Simulation summary

r²SCAN predicts that NaBaMnF6 (space group #9) has a largest on-site spin moment of 3.740 Bohr magnetons.
PBE predicts that V6Ni7Ga16 (space group Fm-3m) has a largest on-site spin moment of 1.220 Bohr magnetons.